{"formula": "gaseous ScH2", "case": "name: scandium dihydride", "xc": "r2SCAN-D4//ωB97X-D3(BJ)", "remark": "not checked against measurements", "vertical ionization energy [eV]": 6.85, "vertical electron affinity [eV]": 0.77, "adiabatic electron affinity [eV]": 0.83, "anion vertical detachment energy [eV]": 0.86}
{"formula": "model native oxide of Cu: Cu2O(100), bridging OH coverage 5.6 per nm²", "case": "reaction O-H* + Ru(cymene)(chd) → O-Ru(chd)(cymene·H)* (Ru(cymene)(chd) = (1,3-cyclohexadiene)(p-cymene)ruthenium), 1.43 nm² periodic slab, gas held at 10 Pa", "xc": "transition-state theory on optB88-vdW//r2SCAN+rVV10", "remark": "r2SCAN+rVV10 missed its lab check on sticking probabilities; a lower path may exist; crowded by its periodic images; the product can fall back, so it assumes a further step that takes 1 s; with estimated vibrations", "log10 of the net rate per site in s⁻¹, ignoring competing reactions (150 °C)": -17.6, "log10 of the net rate per site in s⁻¹, ignoring competing reactions (250 °C)": -16.8, "log10 of the net rate per site in s⁻¹, ignoring competing reactions (350 °C)": -16.7, "log10 of the net rate per site in s⁻¹, ignoring competing reactions (450 °C)": -16.7}
{"formula": "the gas-phase ion-pair formation e⁻ + CBr2I → CBr2⁺ + I⁻ + e⁻", "xc": "r2SCAN-D4//ωB97X-D3(BJ)", "remark": "not checked against measurements", "thermochemical threshold energy at 0 K [eV]": 7.42}
{"formula": "ordered Ga0.125Al0.875N", "sg": "#8", "case": "Ni(i) defect, alloy with an ordered atomic arrangement", "xc": "DD-RSH-CAM", "remark": "a lower state may be missing; this method missed its lab check on levels", "zero phonon line (hole capture at charge +1) [eV]": 3.16, "relaxation energy (hole capture at charge +1) [eV]": 1.18, "emission peak if radiative (hole capture at charge +1) [eV]": 1.98, "emission width at 300 K (hole capture at charge +1) [eV]": 0.73}
{"formula": "the gas-phase ligand exchange Ni(CH2CHCH2)2 + Zn(C2H5)2 → Ni(CH2CHCH2)(C2H5) + Zn(CH2CHCH2)(C2H5)", "xc": "transition-state theory with Eckart tunneling on PW6B95-D3(BJ)//ωB97X-D3(BJ)", "remark": "not checked against measurements", "log10 of the rate constant in cm³ molecule⁻¹ s⁻¹ (100 °C, high-pressure limit)": -21.0, "log10 of the rate constant in cm³ molecule⁻¹ s⁻¹ (200 °C, high-pressure limit)": -18.4, "log10 of the rate constant in cm³ molecule⁻¹ s⁻¹ (300 °C, high-pressure limit)": -17.4, "log10 of the rate constant in cm³ molecule⁻¹ s⁻¹ (400 °C, high-pressure limit)": -17.1}
{"formula": "Si(100)-(2×1) with every dimer capped by one OH and one H, the OH groups aligned on one side of the row", "case": "surface Si atom (bonded to O and 2 Si, and to F of the adsorbate; 1.3 Å below the adsorbate-free surface's top heavy atom) beside reacted NF3 (split into N (on Si) and 3 × F (on Si)), adsorbed at an areal density of 0.85/nm²", "xc": "PBEsol ΔSCF on r2SCAN+rVV10 geometries", "remark": "other products may be lower", "core-level Si 2p3/2 binding energy (from the vacuum level of the adsorbate-free surface, calibrated to one measured line) [eV]": 106.01, "core-level Si 2p3/2 binding-energy shift (relative to the substrate's own line) [eV]": 2.30}
{"formula": "CH3CH2C(O)CHCCHC* + O* → CH3CHC(O)CHCCHC* + OH* step on the (0001) surface of Ru", "xc": "harmonic transition-state theory on r2SCAN+rVV10//rev-vdW-DF2", "remark": "the same calculation in rev-vdW-DF2 missed its lab check on barriers; the barrier may be too low, as DFT didn't follow the whole path", "log10 of the forward rate constant in s⁻¹ (200 °C, per site at unit coverages)": -0.9, "log10 of the forward rate constant in s⁻¹ (300 °C, per site at unit coverages)": 1.5, "log10 of the forward rate constant in s⁻¹ (400 °C, per site at unit coverages)": 3.3, "log10 of the backward rate constant in s⁻¹ (300 °C, per site at unit coverages)": 5.7}
{"formula": "am-InGaZnO4 with a surface OH concentration of 6.9 per nm²", "case": "intact adsorbed EtOH, adsorbed at an areal density of 0.86/nm²", "xc": "r2SCAN on r2SCAN+rVV10 geometries", "remark": "one small patch, and a learned potential made the glass; the surface is metastable, as it has a lower form", "shift of the vacuum level by the adsorbate (relative to the adsorbate-free surface) [eV]": -0.32}
{"formula": "gas-phase reaction SiCl3OCH(CH2N(CH3)2)(CH3) → CH3CHCHN(CH3)CH3 + SiCl3OH", "xc": "rev-vdW-DF2//PBE0-D3(BJ)", "remark": "not checked against measurements", "reaction enthalpy at 298 K [kJ/mol]": 40.6}
{"formula": "monoclinic hafnium oxide", "case": "V(O)–La(Hf) complex, O site, CN = 3 (Hf), d_avg = 2.08 Å, M = 0 μB (q = +1), 1 μB (q = 0)", "xc": "HSE06", "remark": "such barriers missed their lab check, and real ones can be far lower", "Marcus capture barrier (electron capture at charge +1) [eV]": 0.05}
{"formula": "O-deficient, Ba-doped monoclinic Hf0.5Zr0.5O2 (P21/c), 6.25% of cation sites holding Ba and 3.12% of O sites empty for charge neutrality", "case": "stress-free, Hf15Zr15Ba2O62 SQS supercell, one configuration", "xc": "LDA", "remark": "not checked against measurements", "shortest edge of the pseudocubic cell [Å]": 5.050, "middle edge of the pseudocubic cell [Å]": 5.220, "longest edge of the pseudocubic cell [Å]": 5.234}
{"formula": "α-Al2O3(0001), hydroxylated, 15.3 bridging OH groups/nm²", "case": "reaction O-H* + O-BCl2* → (O)2BCl* + HCl (later ligand exchange; following O-H* + BCl3 → O-BCl2* + HCl; the grafted B is bonded to one O of the surface), 1.37 nm² slab cell", "xc": "transition-state theory on rev-vdW-DF2//r2SCAN+rVV10", "remark": "r2SCAN+rVV10 missed its lab check on barriers", "log10 of the rate constant of crossing the barrier in s⁻¹ (100 °C)": 6.9, "log10 of the rate constant of crossing the barrier in s⁻¹ (200 °C)": 8.1, "log10 of the rate constant of crossing the barrier in s⁻¹ (300 °C)": 8.8, "log10 of the rate constant of crossing the barrier in s⁻¹ (400 °C)": 9.4}